First-principles data

We ran r²SCAN on Cs3SbTe4 [I-43m] and found that its formation energy is -0.85 eV/atom.
When Ba2PrTaO6 [C2/m] is calculated with HSE06 (remark: 4f levels left out), the calculated direct band gap is 5.25 eV.
When Ce6GdTh [I4mm, #107] is calculated with r²SCAN, the density ρ is 8.57 g/cm3, the energy above the convex hull of competing phases is 70 meV atom⁻¹, the cohesive energy E_c is 4.15 eV/atom and the D(E_F) is 1.87 per eV per atom.
When MnHf(BO3)2 [R-3, #148] is calculated with r2SCAN+U, the density ρ is 5.65 g/cm3 and the energy above the convex hull of competing phases is -5 meV atom⁻¹.
When Ba(OH)2·H2O [Pm, #6] is calculated with r2SCAN+rVV10, the energy above the convex hull of competing phases is 35 meV atom⁻¹ and the cohesive energy E_c is 4.14 eV/atom.
We ran r2SCAN+U on LiNiPO4 (lithium nickel phosphate) [Imma, #74] (element: Li) and found that its E_hull after complete Li extraction is 190 meV atom⁻¹.
We ran r²SCAN on double perovskite Ba2LuOsO6 and found that its energy released on CO2 uptake is 1.35 eV per molecule and its first-step gravimetric CO2 capacity is 9.0 %.
We ran r2SCAN+rVV10 on BeAlAsTe [P3m1, #156] and found that its density ρ is 4.37 g/cm3, its energy above the convex hull of competing phases is 29 meV atom⁻¹ and its cohesive energy E_c is 3.80 eV/atom.
When CuHgInI6 [C2] is calculated with r2SCAN+rVV10, the density ρ is 4.84 g/cm3 and the cohesive energy E_c is 2.19 eV/atom.
When K4(CO3)(O2) [P21, #4] is calculated with r²SCAN, the volume is 17.0 Å³/atom.
When ordered Sr0.5Ca0.5 [Fd-3m, #227] is calculated with r²SCAN, the volume is 49.1 Å³/atom.
When NaScSbBr [P4/mmm, #123] (spin-restricted) is calculated with r²SCAN, the B_0 is 40 GPa.